Calculated properties

Calculations on the C-H interstitial pair in tetragonal CuAl2 (copper dialuminide) (#140) (θ phase, 96-atom host supercell) with PBEsol on rescaled r2SCAN geometries (remark: not checked against measurements; only an order of magnitude, with no vibrational entropy) yield a log₁₀ K_eq for the pairing reaction X + Y ⇌ XY at 100 °C (dilute limit, concentrations normalized per host atom) of 3.0 and a log₁₀ K_eq for the pairing reaction X + Y ⇌ XY at 400 °C (dilute limit, concentrations normalized per host atom) of 2.3.
With PBEsol on rescaled r2SCAN geometries, we obtain for a pair of substitutional tungsten (replacing aluminum) and interstitial nitrogen atoms in cubic Al (aluminum) (#225) (108 atoms in the defect-free supercell) (remark: not checked against measurements; takes r2SCAN's k-mesh correction, which is too large for this functional; the interaction reaches far, so further shells and periodic images may matter; may not be converged with the k-mesh; only an order of magnitude, with no vibrational entropy) a log₁₀ K_eq for the pairing reaction X + Y ⇌ XY at 100 °C (dilute limit, concentrations normalized per host atom) of 3.1 and a log₁₀ K_eq for the pairing reaction X + Y ⇌ XY at 400 °C (dilute limit, concentrations normalized per host atom) of 2.2.
With PBEsol on rescaled r2SCAN geometries, we obtain for a pair of substitutional aluminum (replacing iridium) and interstitial carbon atoms in cubic Ir (iridium) (#225) (108 atoms in the defect-free supercell) (remark: not checked against measurements; the interaction reaches far, so further shells and periodic images may matter; only an order of magnitude, with no vibrational entropy) a log₁₀ K_eq for the pairing reaction X + Y ⇌ XY at 100 °C (dilute limit, concentrations normalized per host atom) of 3.3 and a log₁₀ K_eq for the pairing reaction X + Y ⇌ XY at 400 °C (dilute limit, concentrations normalized per host atom) of 2.4.
With DFT-r2SCAN, we obtain for the H_i–S_Cu defect pair in cubic Cu (copper) (#225) (108 atoms in the defect-free supercell) (remark: not checked against measurements; only an order of magnitude, with no vibrational entropy) a log₁₀ K_eq for the pairing reaction X + Y ⇌ XY at 100 °C (dilute limit, concentrations normalized per host atom) of 1.2 and a log₁₀ K_eq for the pairing reaction X + Y ⇌ XY at 400 °C (dilute limit, concentrations normalized per host atom) of 1.1.
With RPBE on rescaled r2SCAN geometries, we obtain for the Al-C pair (Al on Ru's site and interstitial C) in Ru (P63/mmc) (96-site supercell) (remark: not checked against measurements; the interaction reaches far, so further shells and periodic images may matter; only an order of magnitude, with no vibrational entropy) a log₁₀ K_eq for the pairing reaction X + Y ⇌ XY at 100 °C (dilute limit, concentrations normalized per host atom) of 2.9 and a log₁₀ K_eq for the pairing reaction X + Y ⇌ XY at 400 °C (dilute limit, concentrations normalized per host atom) of 2.1.